Computed values

When interstitial Al in C (space group Fd-3m) is calculated with DD-RSH-CAM, the nearest-neighbour Al–C distance, charge state +3 is 1.71 angstrom, the nearest-neighbour Al–C distance, charge state +2 is 1.70 angstrom, the nearest-neighbour Al–C distance, charge state +1 is 1.73 angstrom, the nearest-neighbour Al–C distance, charge state 0 is 1.82 angstrom, the nearest-neighbour Al–C distance, charge state -1 is 1.76 angstrom and the nearest-neighbour Al–C distance, charge state -2 is 1.78 angstrom.
We ran DD-RSH-CAM on interstitial Al in B4C (space group Cm) and found that its nearest-neighbour Al–C distance, charge state +3 is 1.87 angstrom, its nearest-neighbour Al–B distance, charge state +1 is 1.93 angstrom, its nearest-neighbour Al–C distance, charge state -1 is 1.91 angstrom, its nearest-neighbour Al–C distance, charge state -2 is 1.95 angstrom and its nearest-neighbour Al–C distance, charge state -3 is 1.94 angstrom.